Task: estimate the r2SCAN+rVV10 result for a parallel bilayer of CdCl2 on HfSe2 with its upper layer shifted 7/12 of the cell's long diagonal from AbC CaB stacking (in-plane positions lettered from the bottom up, anions as capitals, layers strained to match, AbC AbC corresponds to 1/3) (remark: not checked against measurements).
Answer: total energy relative to the AbC AbC-stacked bilayer 12.52 meV per unit cell, interlayer distance between facing atomic planes 3.203 Å and potential step (top vacuum minus bottom vacuum) 33.2 mV

Task: estimate the DFT (LDA) result for a bilayer of ZrSSe (Se-Zr-S from the bottom) on SnS2 in AbC CaB stacking (sites lettered from the bottom, anions in capitals, strained to a common lattice) (remark: not checked against measurements).
Answer: total energy relative to the AbC AbC-stacked bilayer 93.99 meV per unit cell, interlayer distance between facing atomic planes 3.546 Å and potential step (top vacuum minus bottom vacuum) -92.6 mV